Formula & Symmetry & System & Functional & Result \\
\hline
BaSr$_2$Cd & I4/mmm, tetragonal & cell parameters taken from BaSr$_2$Zn & HSE & density of states within about 0.2 eV of the Fermi level 0.784 states/eV per atom \\
V$_2$Ru & P$\bar{3}$m1, trigonal & - & HISS+SOC & density of states within about 0.2 eV of the Fermi level 0.278 states/eV per atom \\
SrCuZn$_2$In & Imm2, orthorhombic & cell parameters taken from SrAgZn$_2$In & GGA-PBEsol & density of states within about 0.2 eV of the Fermi level 0.559 states/eV per atom; Drude plasma energy (mean over directions) 6.196 eV; resistivity times mean free path, ρλ (mean over directions) 10.12 10⁻¹⁶ Ω m² \\
1T-niobium ditelluride & - & at 0.5 GPa & optB88-vdW & density of states within about 0.2 eV of the Fermi level 0.714 states/eV per atom; mean Fermi velocity 3.991 10⁵ m/s \\
ordered Hf$_{0.5}$Zr$_{0.5}$Ga & Amm2, orthorhombic & - & r²SCAN & density of states within about 0.2 eV of the Fermi level 0.508 states/eV per atom; mean Fermi velocity 4.782 10⁵ m/s; Drude plasma energy (mean over directions) 4.203 eV; resistivity times mean free path, ρλ (mean over directions) 14.55 10⁻¹⁶ Ω m² \\
TiCuAl$_2$ & P4/mmm, tetragonal & - & HSE & density of states within about 0.2 eV of the Fermi level 0.308 states/eV per atom; mean Fermi velocity 6.800 10⁵ m/s \\
LaAgAu$_2$ & I4/mmm, tetragonal & cell parameters taken from LaRhAu$_2$ & DFT-LDA & density of states within about 0.2 eV of the Fermi level 0.648 states/eV per atom; mean Fermi velocity 4.670 10⁵ m/s \\
Ni$_2$Co$_3$ & R$\bar{3}$m, rhombohedral & - & rev-vdW-DF2 & density of states within about 0.2 eV of the Fermi level 1.049 states/eV per atom; spin polarisation near the Fermi level -70.35 %; largest spin moment on one atom 1.633 μB \\
TiNbZn$_2$ & P4/mmm, tetragonal & -1% [100] uniaxial strain & GGA-PBEsol & density of states within about 0.2 eV of the Fermi level 0.680 states/eV per atom; mean Fermi velocity 3.838 10⁵ m/s; energy relative to the unstrained cell 0.571 meV/atom; uniaxial stress, positive in tension -1.210 GPa \\
Heusler ScPt$_2$In & - & - & HSE & density of states within about 0.2 eV of the Fermi level 0.341 states/eV per atom; mean Fermi velocity 9.512 10⁵ m/s \\
titanium nitride & Pm$\bar{3}$m, cubic & - & r²SCAN+SOC & density of states within about 0.2 eV of the Fermi level 0.513 states/eV per atom; largest spin moment on one atom 0.307 μB; largest orbital moment on one atom, in size 0.001 μB \\
V$_3$W$_2$Al & P4/mmm, tetragonal & - & WC & density of states within about 0.2 eV of the Fermi level 0.753 states/eV per atom \\